Computed values

| Compound | System | Method | Remark | Initial-state ΔBE(O 1s) vs. the O mean in the defect-free film [eV] | Initial-state ΔBE(O 1s) vs. the same atom without the defect [eV] |
|---|---|---|---|---|---|
| amorphous indium gallium zinc oxide with an atomic ratio of In:Ga:Zn = 1:2:1 | O atom (bonded to 1 In and 2 Ga; 3.62 Å from the defect) at an O vacancy holding one H (charge +1; as H on metal; the missing O was bonded to 1 In and 2 Ga; nearest metals Ga at 1.8 Å, Ga at 2.2 Å, In at 3.3 Å, In at 3.4 Å and Ga at 3.5 Å) | r2SCAN | not checked against measurements; a learned potential made the glass; without the cell's charged background, about 0.2 eV higher per unit of positive charge; with the core hole its sign may differ | -0.40 | -0.10 |